Computed values

free-standing (0001) film of 2 cation layers cut from hexagonal (P-3m1) La2O3, indexed on a 3.9 × 3.9 × 6.1 Å cell, bare by r2SCAN+rVV10 (remark: not checked against measurements; the k-mesh can miss a band edge) => average ionization potential of the two surfaces 5.82 eV, electron affinity averaged over both surfaces 1.46 eV, calculated band gap (counting any surface states) 4.36 eV
freestanding HfO$_{2}$ membrane with ($\bar{1}$01) faces and 8 cation layers, derived from the monoclinic P21/c polymorph, at +3% biaxial strain, bare by r2SCAN+rVV10 (remark: not checked against measurements; the k-mesh can miss a band edge) => average ionization potential of the two surfaces 6.56 eV, electron affinity averaged over both surfaces 1.85 eV, calculated band gap (counting any surface states) 4.71 eV